1. indium gallium oxide (amorphous, 2 In per 1 Ga), O atom (bonded to 3 In and 1 Ga; to 2 In and 1 Ga without the defect; 2.68 Å from the defect) at interstitial H (charge -1; as H on metal; nearest metals In at 1.7 Å, Ga at 2.6 Å, In at 2.8 Å, In at 3.0 Å and In at 3.4 Å): r2SCAN (remark: such values missed their lab check; a learned potential made the glass; usually not the lowest form at this charge; includes a lasting rearrangement of the glass) ¹⁷O quadrupolar coupling constant C_Q 3.91 MHz, EFG asymmetry parameter η 0.48
2. baddeleyite-type HfO2, sulfur replacing oxygen neighboring tin replacing hafnium, q = -1, S = 1/2, 3-fold coordinated O site with a mean Hf–O distance of 2.08 Å, approximate C1 symmetry: r2SCAN on HSE06 geometries (remark: this charge is never the stable one) total spin-up minus spin-down population of the Hf atoms 0.12 electrons, total spin-up minus spin-down population of the O atoms 0.39 electrons, total spin-up minus spin-down population of the S atoms 0.15 electrons, total spin-up minus spin-down population of the Sn atoms 0.34 electrons
3. antipolar orthorhombic (Pbca) ZrO2 with Ga on 9.38% of the cation sites and V on 9.38% of the cation sites, stress-free, one quasi-random Zr26Ga3V3O64 cell: r2SCAN+rVV10 V/N_cation 32.98 Å3
4. (CH3)2NNH2* dissociating to N(CH3)2* + NH2* on Ru(0001) carrying 1.3 preadsorbed ethylbenzene per square nanometre, 1.59 nm² cell, PhEt: ethylbenzene: harmonic transition-state theory on r2SCAN+rVV10//rev-vdW-DF2 (remark: the same calculation in rev-vdW-DF2 missed its lab check on clean surfaces' barriers; may be too fast, as any rise to the separated fragments isn't counted) log10 k_f(200 °C) in s⁻¹ 9.4, log10 k_f(300 °C) in s⁻¹ 10.1, log10 k_f(400 °C) in s⁻¹ 10.6
5. amorphous In-Ga oxide (In:Ga = 1:2), Ga atom (neighbours O at 1.85, 1.91, 1.99 and 2.07 Å; nearest metal Ga at 2.63 Å; 1.87 Å from the defect) with the most spin in its sphere at an O vacancy holding one H (charge 0; as H on metal; the missing O was bonded to 3 Ga; nearest metals Ga at 1.6 Å, Ga at 1.9 Å, Ga at 2.3 Å, In at 3.3 Å and In at 3.7 Å): LAK on r2SCAN geometries (remark: not checked against measurements; a learned potential made the glass; it may ionize in a larger cell; the isotropic part lacks core polarization; this form is never the stable one in HSE06) isotropic hyperfine coupling a_iso of gallium-69 1858 MHz, ⁶⁹Ga hyperfine tensor eigenvalue closest to zero 1797 MHz, ⁶⁹Ga hyperfine tensor eigenvalue of second-largest magnitude 1801 MHz, principal ⁶⁹Ga hyperfine coupling constant of largest magnitude 1976 MHz
6. H-saturated 3C-SiC(001) (2×1) surface, reaction SiH4(g) + H* → SiH3* + H2(g) (exchange with a surface group; the molecule's Si atom gives one of its own H atoms to the leaving group, and takes the surface's) at a surface Si atom, periodic surface cell, 1.52 nm²: RPBE//r2SCAN+rVV10 (remark: not checked against measurements) adsorption energy before reaction, E(adsorbed) − E(separated) 0.11 eV, E(separated products) − E(separated reactants) 0.38 eV, energy change from separated reactants to products still adsorbed on the surface 0.37 eV, desorption energy of the gas-phase product 0.01 eV
7. perovskite BaTiO3 with 1 C for Ti in 8 formula units, stress-free, space group R3m, pseudocubic axes a ≤ b ≤ c: r2SCAN+rVV10 (remark: not checked against measurements; functionals give different forms of the perovskite cell; the cell is polar, so this may be a frozen ferroelectric's response; includes local shifts around the defects) P_ion (formal charges) 39.3 μC cm⁻²
8. hydrogen-terminated silicon (100)-(2×1) with one hydrogen atom at each end of every dimer, band of the C-C stretch of CH2 bonded to C and Si (mixed with the rock of CH3 bonded to C; C-C stretch of CH3 bonded to C; one mode per cell) at the reacting site after the step Si-H* + Si(nPr)(OMe)3 → Si-Si(nPr)(OMe)2* + MeOH, supercell cross-section 1.2 nm²: r2SCAN+rVV10 (remark: the product may have lower forms) average length of the stretching bonds 1.529 Å, longitudinal Cartesian force constant between the bonded atoms 17.3 eV/Å², band composition (share of the assigned motion) 31 %
9. single Y adatom on one-layer WS2: HSE06+D3(BJ)//r2SCAN+rVV10 (remark: the same calculation in r2SCAN+rVV10 missed its lab check on metal adatoms) adatom adsorption energy E_ads (gas-phase atom as zero, negative if bound) -1.954 eV
10. alpha-Ge, gallium-vacancy complex, experimental lattice parameters, q = 0, S = 1/2, approximately Cs symmetry: PBEsol on HSE06 geometries (remark: sensitive to the k-mesh) total spin-up minus spin-down population of the Ga atoms 0.01 electrons, total spin-up minus spin-down population of the Ge atoms 0.99 electrons
11. wurtzite GaN, indium replacing gallium neighboring interstitial beryllium, most stable configuration of each charge state: DD-r2SCAN (remark: not checked against measurements) minimum principal component of the elastic dipole tensor, charge state +2, Fermi level at the valence band maximum (positive for expansion) 17.6 eV, elastic dipole tensor, middle principal component, q = +2, E_F at VBM, positive if the defect expands the lattice 17.7 eV, elastic dipole tensor, max. principal value (q = +2, E_F at VBM, > 0 for expansion) 19.3 eV
12. Si(111) with an overlayer of Si3N4, N atom (bonded to 3 Si at 1.76 to 1.77 Å; 3.4 Å from the defect's centre; 0.7 Å into the amorphous Si3N4 from the interface) at an N vacancy (charge 0; spin moment 1 μB; 1.2 Å into the amorphous Si3N4 from the interface) in a stack: PBEsol ΔSCF on HSE06 geometries (remark: atoms' shifts narrowly missed their lab check; one small model of the interface) initial-state part of ΔE_B(N 1s) w.r.t. the mean E_B of interior sites in amorphous Si3N4 with the defect absent 0.36 eV, N 1s binding energy shift arising from final-state effects, relative to the average line inside the amorphous Si3N4 in the absence of the defect -0.78 eV
13. zinc blende GaN with Zn on 25% of the cation sites and Sn on 25% of the cation sites, stress-free, one quasi-random Ga24Zn12Sn12N48 cell: HSE06 on r2SCAN+rVV10 geometries (remark: not checked against measurements) energy referenced to the wurtzite polymorph 6.8 meV per formula unit
14. SiCl4 adsorbed at Ni/Si-terminated NiSi(111) with 0.6 nm⁻² of pre-adsorbed iPr-dad, 1.54 nm² cell, iPr-dad: 1,4-diisopropyl-1,4-diazabutadiene: RPBE//rev-vdW-DF2 (remark: the same calculation in rev-vdW-DF2 missed its lab check on clean surfaces; the clean surface's cell may differ in width) adsorption energy difference from the bare surface (positive if weaker) -0.01 eV
15. indium zinc oxide (amorphous, 1 In per 5 Zn), O atom (bonded to 3 Zn; to 4 Zn without the defect; 2.99 Å from the defect) at an O vacancy holding one H (charge -1; as H on metal; the missing O was bonded to 4 Zn; nearest metals Zn at 1.9 Å, Zn at 1.9 Å, Zn at 2.0 Å, Zn at 2.5 Å and In at 3.0 Å): r2SCAN (remark: not checked against measurements; a learned potential made the glass; it may ionize in a larger cell; metals trap two of the electrons, and in HSE06 such forms are almost never as stable as charge +1; without the cell's charged background, about 0.2 eV higher per unit of positive charge; with the core hole its sign may differ) initial-state O 1s core-level shift (CLS) from the mean O binding energy in the defect-free film -0.23 eV, initial-state O 1s core-level binding energy shift relative to the same atom in the defect-free structure -0.30 eV
16. Mo(110), with half a layer of O in threefold hollows (2×1), band of the wag of NH2 bonded to Mo and N (one mode per cell) at the reacting site after the step N2H4 → NHNH2* + H* (N2H4 dissociates at a bond to H), 1.1 nm² cell: rev-vdW-DF2 (remark: not checked against measurements; the product may have lower forms) IR intensity per cell with the field normal to the surface 18 km/mol
17. gas-phase formation of Ga(OOH)F2 and HF from GaF3 and H2O2 by protonolysis: PBE0-D3(BJ)//ωB97X-D3(BJ) heat of reaction ΔH at 298 K 26.9 kJ/mol
18. beta-Si3N4, silicon-on-nitrogen antisite defect neighboring a silicon-on-nitrogen antisite defect, charge -1, spin 1/2, on the N site with 3 Si at a mean 1.73 Å and the N site with 3 Si at a mean 1.73 Å, about C1 symmetry, nucleus: Si with 3 N at 1.75 to 1.81 Å and 1 Si at 2.17 Å, with the most spin: HSE06 (remark: this charge is never the stable one; the isotropic part lacks core polarization) ²⁹Si principal hyperfine coupling constant (smallest in magnitude) -65.4 MHz, ²⁹Si A-tensor principal component of second-largest magnitude -67.3 MHz, silicon-29 hyperfine interaction along the principal axis of strongest coupling -122 MHz
19. ZrS2 in P-3m1, 1T polytype, in shear on (0001) along [1-100], other stresses relaxed: r2SCAN+rVV10 (remark: the indices depend on the axes' setting, which may be turned 180° about c from the usual one) gap between the layers (at 14% shear strain) 3.093 Å
20. monoclinic ZrO2 in P21/c, F on O's site next to Sc on Zr's site, charge +1, spin 1/2, on the O site with 3 Zr at a mean 2.09 Å, about C1 symmetry: r2SCAN on HSE06 geometries total spin-up minus spin-down population of the F atoms 0.01 electrons, total spin-up minus spin-down population of the O atoms 1.05 electrons, total spin-up minus spin-down population of the Sc atoms -0.01 electrons, total spin-up minus spin-down population of the Zr atoms -0.04 electrons
21. initially unpassivated gold (100) surface with hydrogen adsorbed to an areal density of 11.9 atoms/nm², 1.34 nm^2 surface supercell: r2SCAN+rVV10 (remark: from a provisional projection) average ICOHP of the H-Au bonds for added H coordinated to 2 Au -2.04 eV, mean ICOBI per H–Au bond, added H with 2 Au neighbors 0.29
22. Ru substituting for Ti at the (113) twin boundary in C54 TiSi2, one solute atom per 0.72 nm², with a the shortest axis and c the longest: r2SCAN (remark: not checked against measurements; the fracture surfaces are metastable) free-surface minus interface segregation energy per solute atom (Rice-Wang, negative = embrittling), with the most stable site on either fracture surface 0.25 eV, change in work of separation per unit area (solute at its most stable site on either fracture surface) 0.06 J m-2, free-surface segregation energy ΔE_seg^FS in TiSi2, relative to the solute on a substitutional bulk site, for the most stable site on either fracture surface (negative = segregation favored) -0.89 eV
23. HfO2/SiO2/(001) Si heterostructure, Si atom (bonded to 4 O at 1.58 to 1.85 Å; 3.1 Å from the defect's centre; 2.2 Å into the amorphous SiO2 from the Si/SiO2 interface at the channel's lower face) at an O vacancy (charge +2; 2.6 Å into the amorphous SiO2 from the SiO2/HfO2 interface nearest the channel's lower face) in a stack: r2SCAN ΔSCF on HSE06 geometries (remark: atoms' shifts narrowly missed their lab check; one small model of the interface; includes a wider rearrangement of the stack; atoms move off their sites; a final state kept from drawing electrons into an empty level; the frozen core made Si's shifts 12% too large in test molecules; not converged with the cell's size) Si 2p core-level shift relative to the same atom in the defect-free structure 1.72 eV
24. β-Ga2O3, indium replacing gallium neighboring a native oxygen interstitial, most stable configuration of each charge state: HSE06 (remark: the pair may not be bound; not checked against measurements) (0/−2) thermodynamic transition level above the valence band edge 3.07 eV, pressure dependence of the (0/-2) level above E_V, d(E_T − E_V)/dP -2 meV/GPa, pressure coefficient of the (0/-2) transition level relative to the conduction band, as depth below the CBM 48 meV/GPa
25. 4H-SiC substrate with its polar faces covered by nitrided SiO2, C atom (bonded to 2 H at 1.09 Å and 2 Si at 1.93 to 1.97 Å; bonded to the added H; 1.3 Å into the amorphous SiO2 from the interface at the Si face (0001) of 4H-SiC) at interstitial H (charge 0; spin moment 1 μB; 1.5 Å into the amorphous SiO2 from the interface at the Si face (0001) of 4H-SiC) in a stack: r2SCAN ΔSCF on HSE06 geometries (remark: atoms' shifts narrowly missed their lab check; one small model of the interface; the mean of any spin-split line; includes a wider rearrangement of the stack; atoms move off their sites; includes this model's interface dipole) C 1s XPS chemical shift from the mean binding energy in the defect-free 4H-SiC interior 0.52 eV
26. InGaZnO4 (amorphous, low density, 5.24 g/cm³), O atom (of those within 4 Å) whose 1s level changes most at an O vacancy (charge +2): LAK with a full core hole on r2SCAN geometries (remark: such values missed their lab check; a learned potential made the glass; some sites aren't minima in HSE06; most sites include a lasting rearrangement of the glass) site-averaged O K-edge XANES onset energy (3 sites with 2 In, 1 Ga, and 1 Zn nearest neighbors, 0.25 Mb cross-section criterion, 1 eV broadening, energy scale aligned with the measured ZnO peak) 531.28 eV, mean O K-edge onset energy of the 4 sites coordinated by 2 In and 1 Zn (at a cross section of 0.25 Mb, 1 eV broadening, aligned to the experimental ZnO peak) 531.05 eV, mean O K-edge onset energy of the 3 sites coordinated by 2 In and 2 Zn (at a cross section of 0.25 Mb, 1 eV broadening, aligned to the experimental ZnO peak) 531.48 eV, site-averaged O K-edge XANES onset energy (5 sites with 1 In, 1 Ga, and 1 Zn nearest neighbors, 0.25 Mb cross-section criterion, 1 eV broadening, energy scale aligned with the measured ZnO peak) 531.32 eV, mean O K-edge centroid energy for 35 sites (528–548 eV window, 1 eV broadening, calibrated against the experimental ZnO peak) 538.42 eV, lowest O K-edge XAS centroid among 35 sites (528–548 eV window, 1 eV broadening, aligned to the experimental peak of ZnO) 537.71 eV
27. bixbyite In2O3, molybdenum replacing indium neighboring a native oxygen interstitial, charge +1, C1 symmetry, local vibrational mode: the 3rd highest of 6, mostly of atoms other than the defect's O: r2SCAN (remark: its lab check passed, but had no case like this) ν_harm 677 cm^-1, harmonic vibrational frequency with ¹⁸O substituted for ¹⁶O at the defect O atom 676 cm^-1
28. amorphous In-Ga-Zn oxide (In:Ga:Zn = 1:2:1), Zn atom (bonded to 4 O; 3.02 Å from the defect) at interstitial H (charge -1; as a hydroxyl; nearest metals In at 2.5 Å, Zn at 2.6 Å, In at 2.7 Å, In at 2.7 Å and Zn at 2.8 Å): r2SCAN (remark: not checked against measurements; a learned potential made the glass; it may ionize in a larger cell; metals trap two of the electrons, and in HSE06 such forms are almost never as stable as charge +1; includes a lasting rearrangement of the glass; without the cell's charged background, about 0.2 eV higher per unit of positive charge; with the core hole its sign may differ) initial-state Zn 1s core-level shift (CLS) from the mean Zn binding energy in the defect-free film -0.16 eV, initial-state Zn 1s core-level binding energy shift relative to the same atom in the defect-free structure -0.09 eV
29. the N-terminated rock-salt TaN(111) / MnP-type NiSi(010) junction, listed from the bottom up, matched at 10:3 surface cells, strained by up to 1.7%, each crystal's close-packed rows turned from the last one's by 7°: PBEsol + Landauer transport (remark: the same calculation in r2SCAN missed its lab check on sharp joins of pure metals; an idealized interface; a form of nearly equal energy has another resistance; a layer is distorted or partly rebuilt) specific resistance 4.23 fΩ m², average reflection probability of electrons arriving from the overlying NiSi 67.0 %, area-normalized Landauer conductance 0.1842 ×10¹⁵ S/m²
30. F-43m GaAs containing 3.4×10²⁰ cm⁻³ of Sc_Ga defects (1.56% of Ga sites), neutral dopants on a regular lattice, r2SCAN cell of the dopant-free crystal, SOC off: LAK on r2SCAN geometries (remark: not checked against measurements) rms electron–impurity matrix element times supercell volume at momentum transfer 0.96 Å⁻¹, 0.43 eV from the band edge 45 eV Å³
31. Ni2Al3 in P-3m1, vacancy-assisted cobalt migration, substituting for Al, as a complex with a vacant Al site: r2SCAN QTAIM (Bader) net atomic charge of Co at the saddle point -0.04 e, magnetic moment of Co at the transition state 1.95 μB, V_rel (saddle point) -5.1 Å3, nearest cobalt-nickel distance at the transition state 2.40 Å, nearest cobalt-aluminum distance at the transition state 2.68 Å
32. amorphous indium gallium zinc oxide with an atomic ratio of In:Ga:Zn = 2:1:3, In atom (bonded to 5 O; to 6 O without the defect; 2.56 Å from the defect) at an O vacancy (charge 0; the missing O was bonded to 2 In and 1 Zn; nearest metals In at 2.0 Å, Zn at 2.3 Å, In at 2.6 Å, Zn at 2.6 Å and In at 3.0 Å): LAK on r2SCAN geometries (remark: such values missed their lab check, which had only other elements; a learned potential made the glass; it may ionize in a larger cell) ¹¹⁵In C_Q 266 MHz